First-principles data

HSE06 gives the niobium-strontium pair (Nb_Hf–Sr_Hf) in monoclinic HfO₂ (charge -2, spin 1/2, about C1 symmetry, nucleus: Hf with 7 O at 2.07 to 2.26 Å, 3.43 Å from the atom with the most spin) (remark: hardly checked against measurements for such a metal; the isotropic part lacks core polarization) a ¹⁷⁷Hf isotropic hyperfine parameter a_iso of 5.45 MHz and a ¹⁷⁷Hf dipolar HFC A_dip (A∥ = A_iso + 2A_dip) of 0.17 MHz. DD-PBE0 on HSE06 geometries gives arsenic on the oxygen site in bixbyite In₂O₃ (No. 206) (charge +2, spin 1/2, about C1 symmetry, nucleus: O with 1 As at 1.79 Å and 2 In at 2.23 to 2.24 Å, 1.79 Å from the atom with the most spin) (remark: this charge is never the stable one) an isotropic ¹⁷O hyperfine constant A_iso of -8.64 MHz, a uniaxial hyperfine constant b of the oxygen-17 nucleus (A∥ = a + 2b) of -15.1 MHz, a ¹⁷O quadrupolar coupling constant CQ of -6.99 MHz and a N↑ − N↓ in the atom's Voronoi cell of 0.080 electrons. RPBE//rev-vdW-DF2 gives the decomposition of surface-bound SiHCl₃ to surface-bound SiHCl₂ and Cl on Si-terminated CoSi₂(111) bearing an Cl precoverage of 9.0 per nm² (surface cell area 1.12 nm²) (remark: not checked against measurements; the surface itself rearranges; the layer rearranges into a higher form than its reference, and a lower one may exist; may include a further rebuilding of the surface) a reaction energy at infinite separation of the adsorbed species of 3.75 eV. PBEsol on HSE06 geometries gives tantalum at an interstitial site in zinc-blende GaAs (No. 216) (charge +1, spin 1, about C3v symmetry, nucleus: Ga with 4 As at 2.44 to 2.48 Å, 4.75 Å from the atom with the most spin, mean of 3 alike) (remark: the isotropic part lacks core polarization) an isotropic hyperfine parameter a(⁶⁹Ga) of 10.2 MHz and a ⁶⁹Ga anisotropic hyperfine parameter b (A∥ = a + 2b) of 0.37 MHz. r2SCAN+rVV10 gives the reaction Ta(NMe2)5 → Ta(NMe2)4* + NMe2* (dissociative adsorption) on bare Pt(111) (1.07 nm² cell) (remark: this method missed its lab check on barriers; a higher saddle may lie on the way; crowded by its periodic images; its electronic state is in doubt; the saddle covers only a later part of the step; the saddle may be that of another motion) an activation barrier relative to an intermediate of 0.06 eV, a TS energy vs. separated reactants of -2.21 eV and an Ea,overall (largest energy increase from any state to a later one) of 0.06 eV. r2SCAN+rVV10 predicts that diamond(111), with one H on each top C atom, after adsorbing 13.7 H per nm² (0.88 nm² cell) (remark: a rebuilt layer, which a real surface needn't reach; from a provisional projection) has a ⟨ICOHP⟩ of intact C–C back bonds prior to surface modification (lifted surface C bearing 2 added H) of -10.78 eV and an ICOHP averaged over the remaining back bonds to C after the modification step, for a lifted surface C bonded to 2 of the added H atoms of -10.86 eV. optB86b-vdW on r2SCAN geometries predicts that diffusion of interstitial lithium in NbB₂ (No. 191) (remark: not checked against measurements) has a migration barrier within the (001) plane of 0.30 eV, a migration barrier in all three dimensions of 1.32 eV, a solution energy at the highest saddle point, relative to bulk Li of 6.45 eV, an E_int − E_min, with E_int for the true interstitial and E_min for the lowest-energy form, on a host site of 0.04 eV and a direct interstitial hopping barrier (no intermediate substitutional configuration) of 0.28 eV. HSE06 (partly with r2SCAN force constants) + T-matrix and Boltzmann transport gives Cu on C's site in 3C-SiC (F-43m) (charge +2, 1 unpaired electron, no free-carrier scattering, 1e20 defects/cm³) (remark: the same calculation in r2SCAN missed its lab check on dopants that give free carriers; the defect's scattering is probably a little low; leaves out scattering by the defect's spin or reorientation; may not be converged in the phonon mesh; rough, as its electronic state depends on the k-points) a lattice thermal conductivity at 300 K with defect scattering from force-constant changes only of 170 W m-1 K-1. r2SCAN+rVV10//rev-vdW-DF2 gives the splitting of surface-bound Si₃H₈ into adsorbed SiH₃SiHSiH₃ and one hydrogen adatom on the silicon-terminated (101̄2) face of NbSi₂ precovered with 16.3 fluorine atoms per square nanometer (surface cell area 1.53 nm²) (remark: the same calculation in rev-vdW-DF2 missed its lab check on clean surfaces' barriers; the surface itself rearranges; the layer rearranges into a lower form than its reference; it may split as it lands; the layer has a lower arrangement that the search missed; counts from the reactant's rearranged layer; may include a further rebuilding of the surface) a transition-state energy relative to the adsorbed reactant of 0.97 eV. HISS gives an O-vacancy–2H complex near the interface of an orthorhombic Hf₀.₅Zr₀.₅O₂(100) layer on amorphous SiO₂ (1.9 Å from interface 1 on the amorphous SiO₂ side) (remark: one site in one model; the defect moves or rebonds away from this site; a nearby site is lower; a lower state of another sort isn't counted; the passivant doesn't stay bonded at the defect; not checked against measurements) an Eb relative to 2 free H atoms (positive if bound), at fixed charge q = +2 of 6.97 eV and a binding energy (positive if bound) relative to 2 free H atoms (Fermi level at the VBM of orthorhombic Hf0.5Zr0.5O2) of 11.85 eV. ωB97M-V/SMD//B3LYP-D4 with no outer waters gives the aqueous conversion of [VO(C2H4NO2)(H2O)3]⁺ (distorted octahedral, doublet, ligand bound by 1 amine N and 1 carboxyl O) to [VO(C2H4NO2)(H2O)2]⁺ (square pyramidal, doublet, ligand bound by 1 amine N and 1 carboxyl O) (balanced by liquid water; ligand, in any protonation state: glycinate) (remark: not checked against measurements) a ΔG° at 25 °C of 10.6 kJ mol⁻¹. rev-vdW-DF2 predicts that N(CH₃)₂ adsorbed on the Al-terminated Al₃Ti(110) surface pre-covered by 11.4 C nm⁻² (surface cell area 1.4 nm²) (remark: the surface itself rearranges; an adsorbed state may be short-lived; may include a further rebuilding of the surface) has a ΔΦ_ads of -0.34 eV and a harmonic ν_max of the adsorbate of 3022 cm-1. optB86b-vdW on r2SCAN geometries gives dissolved Ge in W (No. 223) (remark: the same calculation in r2SCAN missed its lab check on differences between solutes) an equilibrium vacancy-mechanism diffusion activation energy Q, measured from its lowest-energy site of 5.86 eV. binary-encounter-Bethe (BEB) theory on G0W0 levels//ωB97X-D3(BJ) gives gaseous RuI(CO)4 (name: tetracarbonyliodoruthenium) (remark: not checked against measurements) a total electron-impact ionization cross section at the peak of 22.7 Å² and an electron ionization (EI) cross-section peak energy of 78 eV. HSE06 gives the aluminum-gallium pair (Al_Mg–Ga_Mg) in rock-salt MgO (lowest formation energy configuration for each q) (remark: the pair may not be bound; not checked against measurements) a Fermi level above EV at which the stable charge state changes between +2 and 0, for a hydrostatic volume change of -1.5% of 5.414 eV, a Fermi level above EV at which the stable charge state changes between +2 and 0, for a hydrostatic volume change of +1.5% of 5.220 eV, an ε(+2/0) − E_VBM at -2% (001) biaxial strain, lowest-energy orientation of 5.439 eV, an ε(+2/0) − E_VBM at +2% (001) biaxial strain, lowest-energy orientation of 5.122 eV, an ε(+2/0) − E_VBM for the lowest-energy orientation under [110] uniaxial stress at -1% strain of 5.313 eV and an ε(+2/0) − E_VBM for the lowest-energy orientation under [110] uniaxial stress at +1% strain of 5.216 eV. r2SCAN+rVV10 predicts that the ligand transfer F* + GeCl4 → Cl* + GeFCl3, which hands Cl to a top Si atom (originally bonded to 3 N and 1 F) on β-Si₃N₄(0001) at a coverage of 6.0 F nm⁻² plus 6.0 NH nm⁻² (1.50 nm² surface cell) has a Bader charge of the reacting Si atom at the transition state of 3.12 e, a Bader charge of the reacting F atom at the transition state of -0.78 e, a Bader charge of the reacting Ge atom at the transition state of 2.08 e and a Bader charge of the reacting Cl atom at the transition state of -0.59 e. r2SCAN with a full core hole gives an O atom (neighbours Ga at 1.79 Å (which has 4 O), In at 2.08 Å (5 O), In at 2.11 Å (6 O)) in a-In–Ga–Zn–O with cation ratio In:Ga:Zn = 2:3:1 (defect-free, melt-quenched sample 8, broadened by 1 eV, energy scale aligned to the experimental peak of ZnO) (remark: not checked against measurements; a learned potential made the glass) a cross section at the 1st of 3 maxima in the O K-edge NEXAFS spectrum of 1.18 Mb, a maximum cross-section σ_max of O K-edge absorption peak 2 of 3 of 0.84 Mb and a photoabsorption cross-section σ at the 3rd of 3 O K-edge peaks of 0.59 Mb. PBEsol gives Zn/Hf co-substituted wurtzite AlN with cation-site fractions of 8.33% Zn and 8.33% Hf ((0001) film, equibiaxial strain +2%, one SQS realization (Al₄₀Zn₄Hf₄N₄₈), lowest unconstrained path found for polarization switching in 48 f.u.) (remark: not checked against measurements) a ferroelectric switching barrier of 68.5 meV per formula unit. PW6B95-D3(BJ)//ωB97X-D3(BJ) gives the gas-phase silylation MoH2Cp2 + Si2Cl6 → MoH(SiCl3)Cp2 + SiHCl3 (remark: not checked against measurements; part of the path wasn't followed, so the barrier may be higher) an enthalpic barrier at 298 K from infinitely separated reactants along the singlet reaction path of 58.8 kJ mol⁻¹. HSE06 ΔSCF on r2SCAN+rVV10 geometries gives a Cl atom (in Cl3Ti; bonded to Ti; one of 2 alike) of the adsorbed product of the step O-H* + TiCl4 → O-TiCl3* + HCl on hydroxylated rutile SnO₂(110) with 4.7 terminal and 4.7 bridging OH per nm² (areal coverage of 0.78 per square nanometer) (remark: not checked against measurements; the product may have lower forms) a Cl 2p3/2 core-electron binding energy shift (ΔCEBE) relative to Cl bound to Ti in an isolated TiCl₄ molecule of -2.78 eV. transition-state theory with Eckart tunneling on PW6B95-D3(BJ)//ωB97X-D3(BJ) gives the gas-phase insertion reaction of SiCl₂ with Pt(CH₃)₂(CO)₂ giving Pt(SiCl₂CH₃)(CH₃)(CO)₂ (remark: the same calculation in ωB97M-V missed its lab check on rates; overstated, as the saddle lies below the reactants; may be far slower at low pressure) a log10 of the bimolecular rate constant in cm³/(molecule·s) at 100 °C (high-pressure limit) of -13.8, a log10 of the bimolecular rate constant in cm³/(molecule·s) at 200 °C (high-pressure limit) of -14.2, a log10 of the bimolecular rate constant in cm³/(molecule·s) at 300 °C (high-pressure limit) of -14.4 and a log10 of the bimolecular rate constant in cm³/(molecule·s) at 400 °C (high-pressure limit) of -14.5. ωB97X-D3(BJ) gives the protolytic elimination of HCl from RuCl₃I + HI to form RuCl₂I₂ in the gas phase (remark: a ground state's spin is unsure) a Ru–Cl bond distance (reacting bond, first reactant) of 2.16 Å, a Mayer bond order of the reacting Ru-Cl bond in the first reactant of 1.09 and a Hirshfeld stockholder charge of the first reactant's ruthenium atom of 0.44 e. RPBE//rev-vdW-DF2 gives AlFI(ads) → AlF(ads) + I(ads) on Al-terminated NiAl(100) (remark: the saddle is mainly another motion than the bond's breaking) a transition-state energy relative to the adsorbed reactant of 0.03 eV. r2SCAN gives rutile GeO2 (P42/mnm) with F on 1.04% of the O sites (7.5×10²⁰ cm⁻³) (periodic array of neutral dopants, at the undoped r2SCAN lattice, no spin-orbit coupling) (remark: the same calculation in HSE06 missed its lab check) a theoretical ΔEg (undoped host, same electron density, jellium background) of 0.001 eV, a blue shift of the absorption edge of the undoped host at the same electron concentration in jellium of 1.050 eV, an optical mass m_opt with the donors replaced by host atoms and jellium at the same free-electron count of 0.412 m0 and an unscreened plasma frequency of the undoped host with the same number of electrons in a jellium background of 1.58 eV. r2SCAN+rVV10 predicts that a surface Si atom (bonded to 4 Ni and Si, and to N of the adsorbate; 0.1 Å above the adsorbate-free surface's top heavy atom) beside intact adsorbed SiH3(NEt2) on bare NiSi(010), in the setting Pnma, whose b is the shortest axis (coverage 0.89 per nm²) (remark: the thin slab distorts; the surface is metastable, as it has a lower form) has a distance from Si to its nearest bonded Ni neighbour of 2.30 Å, a maximum Si–Ni bond length of 2.64 Å, a d(Si–Si) of 2.47 Å and a surface–adsorbate Si–N bond length of 1.96 Å. HSE06 on r2SCAN+rVV10 geometries gives zinc blende GaN with P on 2.08% of the anion sites (stress-free, Ga48PN47 cell) (remark: not checked against measurements) a valence band offset relative to the wurtzite phase (anion-aligned) of -0.11 eV and an E_CBM − E_CBM(wurtzite), aligned at the anions of -0.20 eV. HSE06 on r2SCAN+rVV10 geometries gives w-ZnO:Ca with Ca at 25% of cation sites ((0001) film, equibiaxial strain +3%, one SQS realization (Zn₃₆Ca₁₂O₄₈), lowest unconstrained path found for polarization switching in 48 f.u.) (remark: not checked against measurements) a ferroelectric switching barrier of 31.6 meV per formula unit. r2SCAN+rVV10 gives a free-standing (010) film of 7 cation layers cut from β (C2/m) Ga2O3 (indexed on a 12.2 × 3.0 × 5.8 Å cell, bare) (remark: not checked against measurements; the k-mesh can miss a band edge) an energy from the valence band maximum to the vacuum level (average of both surfaces) of 7.36 eV, a mean of the top- and bottom-surface EAs of 5.34 eV and a theoretical E_gap (counting any surface states) of 2.02 eV. B3LYP-D4/C-PCM gives Hf-O bond breaking by H2O in the water-solvated Hf(OH)F₂-OHf(OH)₃ cluster model of HfO₂ (3 extra explicit H2O, pure water, hydrolysis reaction) (remark: this method missed its lab check; the metal has fewer neighbors than in many solids, so may react far more easily than its film; the metal may hold too few waters; ωB97M-V's barriers on metals are below measured ones; forms with a further bridge, which can be much lower, were left out) a ΔG(lower → upper point) at T = 25 °C using the barrier-determining pair from ωB97M-V of 53.2 kJ mol⁻¹. RPBE//rev-vdW-DF2 gives CH2CF2 adsorbed on Rh(100) (remark: the same calculation in rev-vdW-DF2 missed its lab check) a surface binding energy of the adsorbate, Eb (negative if bound) of -0.55 eV and a formation energy relative to CH₄(g), HF(g) and H₂(g) of 3.48 eV. r2SCAN gives a Ga atom (with a share of the trapped electrons; neighbours O at 1.88, 1.89 and 1.92 Å; nearest metal Ga at 2.60 Å; 1.68 Å from the defect) at an O vacancy with one H 3.7 Å away (charge -1; as H on metal; the missing O was bonded to 1 In, 1 Ga and 2 Zn; the metals nearest to the vacant site are Ga at 1.2 Å, Ga at 1.7 Å, Ga at 2.8 Å, Zn at 3.0 Å and In at 3.3 Å) in amorphous InGaZnO₄ generated with a cooling rate of 3 K/ps (remark: a learned potential made the glass; it may ionize in a larger cell; metals trap two of the electrons, and in HSE06 such forms are almost never as stable as charge +1) a sphere-projected s population difference for the same atom (defective minus defect-free) of 0.11. r2SCAN predicts that cleavage through a sheet of Al on Ru sites in the (110) plane of RuAl (No. 221) (1.99 Al per nm² (1 per 4 primitive surface cells), neutral cell, cut between atomic planes 2.11 Å apart, Ru and Al outermost on both faces) (remark: r2SCAN probably overstates the clean faces' magnetism) has a largest local moment μ_max for a cleavage gap opened by 0.55 Å without relaxation of 0.22 Bohr magnetons, a largest local moment μ_max for a cleavage gap opened by 0.65 Å without relaxation of 0.27 Bohr magnetons, a largest local moment μ_max for a cleavage gap opened by 0.9 Å without relaxation of 0.35 Bohr magnetons, a largest local moment μ_max for a cleavage gap opened by 1.4 Å without relaxation of 0.40 Bohr magnetons, a largest local moment μ_max for a cleavage gap opened by 2.2 Å without relaxation of 0.41 Bohr magnetons and a max. atomic magnetic moment (rigid cleavage, fully separated) of 0.41 Bohr magnetons.